Simulation summary

With PET-OMAD-S (machine-learned potential), we obtain for neutral interstitial Pt (Pt_i) in intermetallic BaPt2Zn2 (I4/mmm, no. 139) (25-atom host supercell, chemical potentials taken from the elemental phases) a formation energy of 1.31 eV. Calculations on a neutral interstitial N atom (N_i) in intermetallic YRuAl11 (P-1, no. 2) (26-atom host supercell, chemical potentials taken from the elemental phases) with DFT-LDA (remark: doubtful: it includes the strain energy of another functional's geometry) yield a formation energy of -2.93 eV. Calculations on a neutral vacancy on the Ag sublattice (V_Ag) (next to 5 Ag and 7 Cu) in intermetallic Ag3Cu4 (P1, no. 1) (Cu-rich limit, 35-atom supercell) with WC (remark: doubtful: it includes the strain energy of another functional's geometry) yield a formation energy of 1.64 eV. Calculations on a neutral vacancy on the Ga sublattice (V_Ga) (site 5 of 6) in InGa3TeSe3 (P1, no. 1) (32-atom host supercell, chemical potentials taken from the elemental phases) with PET-MAD-S 1.6 (machine-learned potential) (remark: doubtful: it includes the strain energy of another functional's geometry) yield a formation energy of 2.22 eV. Calculations on a neutral vacancy on the Mg sublattice (V_Mg) in MgHfO3 (magnesium hafnate) (R-3, no. 148) (70-atom host supercell, chemical potentials taken from the elemental phases) with r2SCAN meta-GGA yield a formation energy of 9.98 eV. Calculations on a neutral vacancy on the Pd sublattice (V_Pd) (site 3 of 4) in intermetallic Pt2Pd8Bi (P-1, no. 2) (33-atom host supercell, chemical potentials taken from the elemental phases) with MS-PBEl (remark: doubtful: it includes the strain energy of another functional's geometry) yield a formation energy of 0.86 eV. Calculations on neutral antisite Hf on the Pd sublattice (Hf_Pd) in intermetallic ScHfIrPd (F-43m, no. 216) (32-atom host supercell, chemical potentials taken from the elemental phases) with r2SCAN meta-GGA yield a formation energy of 2.87 eV. With HSE06 hybrid DFT, we obtain for a neutral Sn-on-Mg antisite in Mg2RuSn (P63/mmc) (32-atom cell, from the pure elements) (remark: doubtful: it includes the strain energy of another functional's geometry) a formation energy of -0.36 eV.